Calculated properties

Within HSE, triclinic Hg2Ag2P2Se3S5 in P1 (remark: doubtful: it includes the strain energy of another functional's geometry) is found to have a mixing enthalpy with respect to Pc AgHgPS4 and Pc AgHgPSe4 of 1.263 meV atom⁻¹.